When Ga2Te5 (I4/m) is measured, a = 7.913, c = 6.848 Å (tetragonal).
Q: What does r²SCAN give for tetragonal Ga₂Te₅ (space group I4/m)?
A: The unit-cell parameter a is 8.147 Å and the lattice constant c is 6.919 Å.

Q: What does GGA-PBE give for a neutral cadmium vacancy (site 2 of 2) in rhombohedral Zn₂CdS₃ (space group R3) (24-atom simulation cell) (remark: doubtful: the moment doesn't fit the electron count, so bands are partly filled on this k-mesh)?
A: The net μ_spin per cell is 1.484 μB and the largest atomic spin magnetic moment is 0.188 μB.

Task: estimate the GGA-PBEsol result for a neutral N vacancy (next to 6 In) in NbIn3N4 (space group Pm-3m) (32-atom cell, from the pure elements).
Answer: E_form -0.34 eV

Task: estimate the GFN1-xTB (tight binding) result for 3C-SiC.
Answer: mixing energy relative to C and Si in the Fd3̄m structure 27.48 meV/atom

Task: estimate the GGA-PBE result for B substituting for C in Ca2Si3C (space group R32) (1 in 4).
Answer: unit-cell parameter a 8.392 Å, lattice constant c 10.69 Å, average of the 3 shortest interatomic distances from the doping site 2.089 Å and change in average atomic volume 0.971 %

Q: What does GGA-PBEsol give for the (110) surface of YSc4N5 (space group I4/m) (5.1 Å film)?
A: The average nearest-neighbour interatomic distance is 2.054 Å, the slab thickness d between the centres of the outermost atoms is 3.962 Å and the closest atom–atom distance is 1.974 Å.

Q: What does GGA-PBEsol give for the (001) surface of SrPtSi (space group P213) (12.9 Å film)?
A: The WF is 3.42 eV.

Task: estimate the r2SCAN+D3(BJ) result for a carbon atom occupying a nitrogen lattice site (site 6 of 6) in trigonal AlGa₃In₂N₆ (space group P3m1) (substitution level 1/24) (remark: doubtful: the moment doesn't fit the electron count, so bands are partly filled on this k-mesh).
Answer: net μ_spin per cell 0.625 μB and largest atomic spin magnetic moment 0.196 μB

Task: estimate the r²SCAN result for a sheet of CdI2-type HfSe₂ (number of layers: 2).
Answer: valence band maximum below the vacuum level 5.79 eV

Q: What does GGA-PBEsol give for a germanium atom occupying a silicon lattice site in orthorhombic NiSi (space group Pmmn) (substitution level 1/16)?
A: The substitutional energy is 0.68 eV.

Q: What does GGA-PBE give for the (010) face of orthorhombic NiPtSi₂ (space group Pmc2₁) (11.7-Å-thick slab)?
A: The average nearest-neighbour interatomic distance is 2.336 Å, the slab thickness d between the centres of the outermost atoms is 10.42 Å and the closest atom–atom distance is 2.287 Å.

Task: estimate the MS2 result for a neutral germanium vacancy in hexagonal ordered Ge₁.₅Si₁.₅N₄ (space group P6̄) (relative to the pure elements, supercell of 28 atoms) (remark: doubtful: it includes the strain energy of another functional's geometry).
Answer: E_form 8.23 eV